Simulation summary

DFT-r2SCAN predicts that Si replacing Ga in monoclinic indium gallium zinc oxide (space group P2/m) (Ga and Zn ordered in rows, charge +1, Cs symmetry, local vibrational mode: the 4th highest of 4) (remark: its lab check passed, but had no case like this) has a change in harmonic wavenumber when the defect's silicon-28 atom is replaced by silicon-30 of -6.2 cm⁻¹. DFT-r2SCAN predicts that a pair made of N replacing P and O replacing P in indium monophosphide (charge 0, Cs symmetry, local vibrational mode: the 4th highest of 6) has a Δω_harm (¹⁶O → ¹⁸O at the defect O) of -20.6 cm⁻¹.